Computed values

chalcopyrite SnZnP2 (I-42d) / r2SCAN+rVV10 / modulus of rigidity (G): 44 GPa / modulus of elasticity: 110 GPa
BiGa8As7 (F-43m) / r2SCAN+rVV10 / modulus of rigidity (G): 43.3 GPa / modulus of elasticity: 108 GPa